{"formula": "CuBe2CoO4", "sg": "R-3m", "xc": "r2SCAN+U", "shear modulus [GPa]": 106, "Young's modulus [GPa]": 273}
{"formula": "TaZn₃La₃Ba₅O₁₅", "sg": "P6₃mc", "xc": "r2SCAN", "shear modulus [GPa]": 46, "Young's modulus [GPa]": 119}
{"formula": "TiCaBaO₄", "sg": "P2₁/c", "xc": "r2SCAN", "shear modulus [GPa]": 30, "Young's modulus [GPa]": 78}
{"formula": "Ba2HfO4", "sg": "I4/mmm", "xc": "r2SCAN", "shear modulus [GPa]": 62, "Young's modulus [GPa]": 159}
{"formula": "Ru4Pd2Ag7Zn2Ge2Si", "sg": "P4/mmm", "xc": "PBEsol", "shear modulus [GPa]": 61, "Young's modulus [GPa]": 162}
{"formula": "trirutile WV₂O₆", "xc": "r2SCAN", "shear modulus [GPa]": 103, "Young's modulus [GPa]": 267}
{"formula": "NaCl-type scandium monosulfide", "xc": "r2SCAN", "shear modulus [GPa]": 60, "Young's modulus [GPa]": 152}
{"formula": "Fe₄B₆O₁₃", "sg": "Cc", "xc": "r2SCAN+U", "shear modulus [GPa]": 44, "Young's modulus [GPa]": 113}
{"formula": "CuNbW2Te6", "sg": "Cmc21", "xc": "r2SCAN", "shear modulus [GPa]": 35, "Young's modulus [GPa]": 87}
{"formula": "Si₇As₅", "sg": "P2/m", "xc": "r2SCAN", "shear modulus [GPa]": 21, "Young's modulus [GPa]": 51}
{"formula": "Na4Al3Ge3O12Br", "sg": "P-43n", "xc": "r2SCAN", "shear modulus [GPa]": 25, "Young's modulus [GPa]": 65}
{"formula": "TiZr₂Lu₅N₈", "sg": "C2/m", "xc": "PBEsol", "shear modulus [GPa]": 167, "Young's modulus [GPa]": 399}
{"formula": "Al₃Si", "sg": "Pm3̄m", "xc": "PBEsol", "shear modulus [GPa]": 24, "Young's modulus [GPa]": 65}
{"formula": "SnGa₂ZnN₄", "sg": "I4̄", "xc": "r2SCAN", "shear modulus [GPa]": 90, "Young's modulus [GPa]": 229}
{"formula": "SbSe", "sg": "P3̄m1", "xc": "r2SCAN+D4", "shear modulus [GPa]": 20, "Young's modulus [GPa]": 49}
{"formula": "AlZn₃Ir₄", "sg": "Im3̄m", "xc": "r2SCAN", "shear modulus [GPa]": 112, "Young's modulus [GPa]": 290}